DFT results

When Y₅NiAg₄ (space group No. 123) is calculated with DFT (r2SCAN), the maximum ρλ over the transport axes is 14.8 ×10⁻¹⁶ Ω m².
We ran DFT (r2SCAN) on Ni₃Pd₃Pt (space group No. 148) and found that its maximum ρλ over the transport axes is 12.3 ×10⁻¹⁶ Ω m² and its spin polarisation of the current is 53 %.
We ran DFT (r2SCAN) on Sc₄AuC₂ (space group No. 63) and found that its maximum ρλ over the transport axes is 62.3 ×10⁻¹⁶ Ω m².
When CoSn (space group C2/m) is calculated with DFT (r2SCAN), the maximum ρλ over the transport axes is 42.5 ×10⁻¹⁶ Ω m².
We ran DFT (r2SCAN) on BaCu₂SbAs (space group No. 129) and found that its maximum ρλ over the transport axes is 56.5 ×10⁻¹⁶ Ω m².
We ran DFT (r2SCAN) on CaCu₂Zn₁₀ (space group No. 69) and found that its maximum ρλ over the transport axes is 12.2 ×10⁻¹⁶ Ω m².
When Ca5Al4 (space group C2/m) is calculated with DFT (r2SCAN), the maximum ρλ over the transport axes is 44.6 ×10⁻¹⁶ Ω m².
We ran DFT (r2SCAN) on Li6Au5Cd (space group Immm) and found that its maximum ρλ over the transport axes is 13.1 ×10⁻¹⁶ Ω m².